First-principles data

crystal  system  method  remark  result
bare Mo(110)  reaction NMe3 → C3H8N* + H* (by C-H scission; NMe3 = trimethylamine), 1.12 nm² cell, gas at 10 Pa  transition-state theory on r²SCAN+rVV10  this method missed its lab check on sticking probabilities  activation energy of the reaction from the adsorbed state, from the local Arrhenius slope at 250 °C 0.47 eV; log10 of the forward prefactor in s⁻¹ at 250 °C, with the adsorbed state as the initial state 12.5; log10(k/s⁻¹) from the adsorbed state at 250 °C 8.0; log10 of the backward rate constant (s⁻¹) at 250 °C -0.6; log10 of the reaction probability per impingement at T = 250 °C 0.0
a-SiO₂ with an OH site density of 4.1 sites/nm²  reaction O-H* + MoO2Cl2 → O-MoO2Cl* + HCl at a full inhibitor layer of butyl(dimethylamino)dimethylsilane (bound by SiMe2(nBu)(NMe2) + H* → SiC6H15* + C2H7N; 2.1 per nm²), less one molecule per cell,, 10 Pa gas pressure, 1.45 nm² cell  transition-state theory on ωB97M-V//r²SCAN+rVV10  not checked against measurements; one patch of a glass that a learned potential made; the slab has a lower form; with estimated vibrations  activation energy of the reaction from the adsorbed state, from the local Arrhenius slope at 400 °C 0.69 eV; log10(k/s⁻¹) from the adsorbed state at 400 °C 6.6; log10 of the backward rate constant (s⁻¹) at 400 °C 8.3; Arrhenius-form activation energy for release of the gaseous product from the surface at 400 °C 0.39 eV; log10 k_des (k_des in s⁻¹) for the gaseous product at 400 °C 12.7; log10 of the reaction probability per impingement at T = 400 °C -5.8
amorphous Al2O3 with 7.2 OH per nm²  reaction [CHO2]* + Mo(CO)6 → [CHO2]Mo(CO)5* + CO at a full inhibitor layer of HCOOH (bound by HCOOH + OH* → CHO2* + H2O; 4.5 per nm²), less one molecule per cell,, 1.11 nm² cell, gas at 10 Pa  transition-state theory on rev-vdW-DF2//r²SCAN+rVV10  not checked against measurements; an unconfirmed saddle; one patch of a glass that a learned potential made; the slab has a lower form; with estimated vibrations  activation energy of the reaction from the adsorbed state, from the local Arrhenius slope at 250 °C 1.31 eV; log10(k/s⁻¹) from the adsorbed state at 250 °C -0.3; log10 of the backward rate constant (s⁻¹) at 250 °C 7.4; log10 of the reaction probability per impingement at T = 250 °C -13.2
bare W(110)  reaction Hf(NMe2)4 → C8H23HfN4* + H* (by C-H scission; Hf(NMe2)4 = tetrakis(dimethylamido)hafnium) at a full inhibitor layer of diethyl sulfide (bound by Et2S → C2H5S* + C2H5*; 2.7 per nm²), less one molecule per cell,, 1.48 nm² cell, gas at 10 Pa  transition-state theory on optB88-vdW//r²SCAN+rVV10  not checked against measurements; an unconfirmed saddle; the inhibitors move aside, over an unknown barrier; with estimated vibrations  activation energy of the reaction from the adsorbed state, from the local Arrhenius slope at 250 °C 0.43 eV; log10(k/s⁻¹) from the adsorbed state at 250 °C 4.4; log10 of the backward rate constant (s⁻¹) at 250 °C 5.5; log10 of the reaction probability per impingement at T = 250 °C -5.1
clean (111) surface of copper  reaction C2H3O2* + H2 → AcOH + H* at a full inhibitor layer of acetic acid (bound by AcOH → C2H3O2* + ½ H2; 6.7 per nm²), 10 Pa gas pressure, 1.48 nm² cell  transition-state theory on rev-vdW-DF2//r²SCAN+rVV10  r2SCAN+rVV10 missed its lab check on layers' densities and losses; a higher saddle may lie on the way; other bonds change too  activation energy of the reaction from the adsorbed state, from the local Arrhenius slope at 250 °C 0.70 eV; log10(k/s⁻¹) from the adsorbed state at 250 °C 4.9; log10 of the backward rate constant (s⁻¹) at 250 °C 8.0; log10 of the reaction probability per impingement at T = 250 °C -10.0
amorphous HfO2 with 6.7 F per nm²  reaction F* + RuO4 → RuO4F* (bound by one of its O in the place of that F), 1.19 nm² cell, gas at 10 Pa  transition-state theory on r²SCAN+rVV10  this method missed its lab check on sticking probabilities; one patch of a glass that a learned potential made; the slab has a lower form  activation energy of the reaction from the adsorbed state, from the local Arrhenius slope at 250 °C 1.64 eV; log10 of the forward prefactor in s⁻¹ at 250 °C, with the adsorbed state as the initial state 11.7; log10(k/s⁻¹) from the adsorbed state at 250 °C -4.1; log10 of the backward rate constant (s⁻¹) at 250 °C 9.8; log10(forward TOF / s⁻¹) at 250 °C, without the back reaction -6.6
bare TiN(100)  reaction EtOH → OEt* + H* (by O-H scission, with the H going to the surface's N; EtOH = ethanol), 1.16 nm² cell, gas at 10 Pa  transition-state theory on rev-vdW-DF2//r²SCAN+rVV10  this method missed its lab check on sticking probabilities  activation energy of the reaction from the adsorbed state, from the local Arrhenius slope at 250 °C 0.23 eV; log10(k/s⁻¹) from the adsorbed state at 250 °C 10.4; log10 of the backward rate constant (s⁻¹) at 250 °C 11.1; log10(forward TOF / s⁻¹) at 250 °C, without the back reaction 4.3
H–Si(110) (every top-layer Si singly H-terminated)  reaction Si-H* + SiHCl3 → Si-Cl* + SiH2Cl2, 10 Pa gas pressure, 1.25 nm² cell  transition-state theory on r²SCAN+rVV10  this method missed its lab check on sticking probabilities  activation energy of the reaction from the adsorbed state, from the local Arrhenius slope at 250 °C 1.90 eV; log10 of the forward prefactor in s⁻¹ at 250 °C, with the adsorbed state as the initial state 11.9; log10(k/s⁻¹) from the adsorbed state at 250 °C -6.4; log10 of the backward rate constant (s⁻¹) at 250 °C -6.5; log10 of the reaction probability per impingement at T = 250 °C -20.6
a-Ta₂O₅ with an OH site density of 4.7 sites/nm²  reaction [C6H5N]H* + Ru(EtCp)2 → [C6H5N]Ru(EtCp)* + EtCpH (Ru(EtCp)2 = bis(ethylcyclopentadienyl)ruthenium) at a full inhibitor layer of aniline (bound by aniline + OH* → C6H6N* + H2O; 3.9 per nm²), 10 Pa gas pressure, 1.27 nm² cell  transition-state theory on rev-vdW-DF2//r²SCAN+rVV10  not checked against measurements; a higher saddle may lie on the way; a spectator ligand has slipped on or left its metal; an unconfirmed saddle; one patch of a glass that a learned potential made; the slab has a lower form; with estimated vibrations  activation energy of the reaction from the adsorbed state, from the local Arrhenius slope at 250 °C 3.79 eV; log10(k/s⁻¹) from the adsorbed state at 250 °C -24.5; log10 of the backward rate constant (s⁻¹) at 250 °C 7.2; log10 of the reaction probability per impingement at T = 250 °C -37.6
amorphous Si₃N₄ functionalized with fluorine at 4.3 atoms/nm² and NH at 4.3 groups/nm²  reaction RuO4 → RuO3* + O* (with further changes of bonds, opening one of the surface's Si-N bonds), 10 Pa gas pressure, 1.16 nm² cell  transition-state theory on r²SCAN+rVV10  this method missed its lab check on sticking probabilities; a higher saddle may lie on the way; an unconfirmed saddle; an upper limit; its edge-sharing tetrahedra may be unusually reactive; one patch of a glass that a learned potential made; the slab has a lower form; with estimated vibrations  activation energy of the reaction from the adsorbed state, from the local Arrhenius slope at 250 °C 1.03 eV; log10 of the forward prefactor in s⁻¹ at 250 °C, with the adsorbed state as the initial state 11.1; log10(k/s⁻¹) from the adsorbed state at 250 °C 1.2; log10 of the backward rate constant (s⁻¹) at 250 °C -5.6; log10 of the reaction probability per impingement at T = 250 °C -9.5
clean (0001) surface of ruthenium  reaction HfCl4 → HfCl3* + Cl* at a full inhibitor layer of diethyl sulfide (bound by Et2S → C2H5S* + C2H5*; 2.5 per nm²), 10 Pa gas pressure, 1.57 nm² cell  transition-state theory on r²SCAN+rVV10  not checked against measurements; the inhibitors move aside, over an unknown barrier; with estimated vibrations  activation energy of the reaction from the adsorbed state, from the local Arrhenius slope at 250 °C 0.91 eV; log10 of the forward prefactor in s⁻¹ at 250 °C, with the adsorbed state as the initial state 13.1; log10(k/s⁻¹) from the adsorbed state at 250 °C 4.4; log10 of the backward rate constant (s⁻¹) at 250 °C 12.1; log10(forward TOF / s⁻¹) at 250 °C, without the back reaction 3.9
clean (0001) surface of cobalt  reaction CoCp2 → C10H9Co* + H* (by C-H scission; CoCp2 = bis(cyclopentadienyl)cobalt) at a full inhibitor layer of acetylacetone (enol) (bound by Hacac → C5H7O2* + ½ H2; 2.7 per nm²), less one molecule per cell,, 10 Pa gas pressure, 1.47 nm² cell  transition-state theory on rev-vdW-DF2//r²SCAN+rVV10  not checked against measurements; its electronic state is in doubt; with estimated vibrations  activation energy of the reaction from the adsorbed state, from the local Arrhenius slope at 250 °C 0.51 eV; log10(k/s⁻¹) from the adsorbed state at 250 °C 8.1; log10 of the backward rate constant (s⁻¹) at 250 °C 6.0; log10 of the reaction probability per impingement at T = 250 °C 0.0